DFT results

We ran GGA-PBE on tetragonal LaPtGe(110) (I41md, tetragonal) (7.5 Å film) and found that its vacuum work function is 3.48 eV. We ran r²SCAN on tetragonal WTiO4(100) (I-4m2, tetragonal) (3.9 Å film) (remark: doubtful: it includes the strain energy of another functional's geometry) and found that its E_surf is 0.95 J/m². When a sheet of monoclinic W2MoS5Se (Cm, monoclinic) (1 layer) is calculated with PBE+D3(BJ), the formation enthalpy is -0.81 eV atom⁻¹. When a sheet of Ge2P2Te (P-3m1) (2 layers) is calculated with rSCAN, the N(E) within ~0.2 eV of EF is 0.390 states/eV per atom. When a Se_P center in orthorhombic InAlPAs (Pmm2, orthorhombic) (1 in 8) is calculated with r²SCAN, the substitution energy is 0.75 eV. When MnP-type PdSi is calculated with LDA (remark: doubtful: it includes the strain energy of another functional's geometry), the formation enthalpy is -0.63 eV atom⁻¹. Experimentally, it has a formation enthalpy of -0.299 eV/atom (298 K). We ran PET-OMat-S+D3(BJ) (machine-learned potential) on Ga4AlP2As3 (R3m) and found that its VRH shear modulus G is 42.41 GPa, its Hill Young's modulus EH is 106.6 GPa, its C11 is 137.8 GPa, its C12 is 44.93 GPa, its C13 is 36.10 GPa and its C33 is 147.7 GPa. When Ti substituting for Sc in ScRu2 (P63/mmc) (8.33% Ti) is calculated with SCAN, the N(E) within ~0.4 eV of EF is 0.953 states/eV per atom.